rutile HfO2(001), 4.9 Å thick layer by DFT-r2SCAN => surface energy 2.52 J/m²
ZrTi2 intermetallic in P-6m2, (11-20) surface, 4.7 Å thick layer by DFT-r2SCAN => surface energy 1.83 J/m²
Pd(001), 11.7 Å thick layer by DFT-PBE (remark: doubtful: it includes the strain energy of another functional's geometry) => surface energy 1.56 J/m²; vs measured: Pd (fcc, Fm-3m): mean surface energy = 2.1 J/m²
Ga3PAsSb(11-20) in P3m1, 4.1 Å thick layer by WC (remark: doubtful: it includes the strain energy of another functional's geometry) => surface energy 0.49 J/m²
GaF3 in R-3c, (10-10) surface, 5.7 Å film by DFT-PBE (remark: doubtful: it includes the strain energy of another functional's geometry) => surface energy 0.58 J/m²
Y3Al2 intermetallic in P42/mnm, (100) surface, 8.2 Å thick layer by DFT-r2SCAN (remark: doubtful: it includes the strain energy of another functional's geometry) => surface energy 1.30 J/m²
ZnCd2SSe2(100) in I-4m2, 10.5 Å thick layer by DFT-r2SCAN => surface energy 0.41 J/m²
Cu2Al3 intermetallic in C2/m, (010) surface, 8.7 Å thick layer by DFT-PBEsol => surface energy 1.23 J/m²